Calculated properties

- W segregant at the Ta-terminated Rh(111)/WC-type TaN(0001) coincidence interface, substituting for Rh 3.3 Å from the interface plane, one solute atom per 1.00 nm², matched at 16:13 surface cells, rotated by 13.9°, TaN strained by 1.5% and 1.5%: r2SCAN (remark: not checked against measurements; an idealized interface, with no sites tried inside the TaN) segregation energy from a substitutional site in bulk Rh (negative if bound) 0.28 eV
- Zr segregated at the Σ7 (321)[-111] symmetric tilt grain boundary in fcc Rh, one solute atom per 0.81 nm²: PBEsol (remark: the same calculation in r2SCAN missed its lab check) segregation energy from a substitutional site in bulk Rh (negative if bound) (most stable site) -0.46 eV